Ge2 Hf1 O6 (P-31m, trigonal) / r2SCAN / net magnetic moment μ: 0.0 μB/atom